At the r²SCAN level, a Zn atom (bonded to 4 O; 2.60 Å from the defect) at interstitial H (charge -1; as a hydroxyl; nearest metals Ga at 2.6 Å, Zn at 2.6 Å, Zn at 2.7 Å, In at 3.0 Å and Ga at 3.2 Å) in amorphous form of InGaZnO₄ (remark: such values missed their lab check; a learned potential made the glass; it may ionize in a larger cell; metals trap two of the electrons, and in HSE06 such forms are almost never as stable as charge +1; includes a lasting rearrangement of the glass) shows a zinc-67 quadrupolar coupling C_Q of 24.1 MHz and an EFG asymmetry parameter η of 0.83.